Simulation summary

With DFT (PBEsol), we obtain for Mn3Ru5 (space group I4/mmm, tetragonal) (remark: not the ground state) a calculated density of 11.15 g/cm^3, a mean NN distance of 2.558 Å, a cell parameter a of 3.696 Å, a length of lattice vector c of 14.61 Å and an average Ru-site bond length (8 nearest neighbors) of 2.592 Å.

With DFT (PBEsol), we obtain for MgRh6Cu (space group C2/m) a calculated density of 10.76 g/cm^3, a mean NN distance of 2.651 Å, a cell parameter a of 8.497 Å, a cell length b of 3.780 Å, a length of lattice vector c of 7.572 Å and a cell angle beta (conventional cell) of 116.5 deg.

With DFT (r2SCAN), we obtain for Sc4Al2O (space group I4/mmm) a calculated density of 3.042 g/cm^3, a mean NN distance of 2.458 Å, a cell parameter a of 4.268 Å, a length of lattice vector c of 14.97 Å and an average Al-site bond length (9 nearest neighbors) of 3.005 Å.

When Fe (cubic) is measured, the density is 7.87 g/cm³. With DFT (r2SCAN), we obtain for Fe (space group R-3m, rhombohedral) a calculated density of 9.379 g/cm^3, a mean NN distance of 2.371 Å, a cell parameter a of 2.428 Å, a length of lattice vector c of 17.43 Å and an average Fe-site bond length (12 nearest neighbors) of 2.409 Å.

Calculations on Al5Co2Ta (space group I4/mmm, tetragonal) with DFT (r2SCAN) yield a calculated density of 6.675 g/cm^3, a mean NN distance of 2.475 Å, a cell parameter a of 3.893 Å, a length of lattice vector c of 14.24 Å and an average Co-site bond length (12 nearest neighbors) of 2.543 Å.

With r2SCAN+D3(BJ), we obtain for XeBr4 (space group I4/m) (at 4 GPa) a calculated density of 4.957 g/cm^3, a mean NN distance of 2.547 Å and a d_avg (Br site to first-shell neighbours) of 2.336 Å.

With DFT (r2SCAN), we obtain for Pd7Sb (space group Fm-3m, cubic) a calculated density of 11.56 g/cm^3, a mean NN distance of 2.803 Å, a cell parameter a of 7.927 Å and an average Pd-site bond length (12 nearest neighbors) of 2.803 Å.

With r2SCAN+D3(BJ), we obtain for CCl4 (space group C2/c) a calculated density of 2.047 g/cm^3, a mean NN distance of 1.772 Å, a cell parameter a of 10.29 Å, a cell length b of 5.343 Å, a length of lattice vector c of 10.38 Å and a cell angle beta (conventional cell) of 119.1 deg.